Computed values

With HSE06+D3, we obtain for C3H9ClSi in No. 11 a calculated band gap of 7.24 eV.
With DD-PBE0, we obtain for CaMgPH in No. 166 (+1% isotropic strain within the (0001) plane) a calculated band gap of 2.08 eV.